Simulation summary

formula; symmetry; case; functional; remark; result
delafossite CoO2Pd; -; +1.5% uniaxial strain along [0001], other dimensions held; PET-OMat-S (machine-learned potential); -; "total energy per atom referenced to zero strain 3.667 meV per atom; applied uniaxial stress (σ > 0 for tension) 7.396 GPa"
CdK2S4Sn; I-42m; +0.5% biaxial strain in the (110) plane; r2SCAN meta-GGA; -; "total energy per atom referenced to zero strain 0.261 meV per atom; ⟨σ∥⟩ (tension positive) 0.323 GPa"
wurtzite ZnS; P63mc; +2.4% uniaxial strain along [11-20], other dimensions held; Stillinger-Weber (force field); -; "total energy per atom referenced to zero strain 3.591 meV per atom; applied uniaxial stress (σ > 0 for tension) 2.393 GPa"
Hf3ZrO8; P-4m2; -1.5% biaxial strain in the (100) plane; TM; -; "total energy per atom referenced to zero strain 5.285 meV per atom; ⟨σ∥⟩ (tension positive) -4.934 GPa"
Cl5Cs2GeI; I4mm; +1.5% biaxial strain in the (110) plane, other dimensions held; r2SCAN meta-GGA; -; "total energy per atom referenced to zero strain 1.091 meV per atom; ⟨σ∥⟩ (tension positive) 0.334 GPa"
Al3PSb2; Imm2; +1.5% biaxial strain in the (001) plane; r2SCAN meta-GGA; -; "total energy per atom referenced to zero strain 3.625 meV per atom; ⟨σ∥⟩ (tension positive) 1.456 GPa"
Ba2BiO6Sc; R-3; -2% biaxial strain in the (0001) plane; r2SCAN meta-GGA; doubtful; "total energy per atom referenced to zero strain 11.20 meV per atom; ⟨σ∥⟩ (tension positive) -5.931 GPa"
AsGa3InPSb2; Pmm2; -1% uniaxial strain along [001]; SevenNet-l3i5 (machine-learned potential); -; "total energy per atom referenced to zero strain 0.425 meV per atom; applied uniaxial stress (σ > 0 for tension) -0.495 GPa"
alpha-GeTe; -; +1% uniaxial strain along [11-20]; r2SCAN meta-GGA; -; "total energy per atom referenced to zero strain 0.541 meV per atom; applied uniaxial stress (σ > 0 for tension) 0.681 GPa"
BeTe; F-43m; +3.38% shear strain between [110] and [001]; r2SCAN meta-GGA; -; "total energy per atom referenced to zero strain 4.212 meV per atom; shearing stress 1.760 GPa"
HfO2; Pca2_1; -2% biaxial strain in the (100) plane; SCAN+rVV10; -; "total energy per atom referenced to zero strain 13.56 meV per atom; ⟨σ∥⟩ (tension positive) -9.370 GPa"
F6GaNb; P312; +1.6% biaxial strain in the (0001) plane; SevenNet-0 (machine-learned potential); doubtful: it relaxed to a cell whose proportions differ from the given one's by over 8%; "total energy per atom referenced to zero strain 0.037 meV per atom; ⟨σ∥⟩ (tension positive) 0.018 GPa"
Br2Cl2GeNa2; Cmmm; +1% uniaxial strain along [010]; rev-vdW-DF2; -; "total energy per atom referenced to zero strain 0.295 meV per atom; applied uniaxial stress (σ > 0 for tension) 0.345 GPa"
Al2PSb; Pmc2_1; +2.4% uniaxial strain along [001], other dimensions held; r²SCAN+D3(BJ)-ATM; -; "total energy per atom referenced to zero strain 6.495 meV per atom; applied uniaxial stress (σ > 0 for tension) 3.501 GPa"
AlN4Sc3; Pm-3m; +1.5% biaxial strain in the (001) plane; rSCAN; -; "total energy per atom referenced to zero strain 6.113 meV per atom; ⟨σ∥⟩ (tension positive) 6.184 GPa"
H6MnNa3; R-3; -3.6% biaxial strain in the (11-20) plane; CHGNet 0.3.0 (machine-learned potential); -; "total energy per atom referenced to zero strain 3.310 meV per atom; ⟨σ∥⟩ (tension positive) -1.905 GPa"